Computed values

According to PBEsol, Rb2PdH2 (001) (space group I4/mmm) (19.0 Å slab) has an ionization potential of 1.96 eV.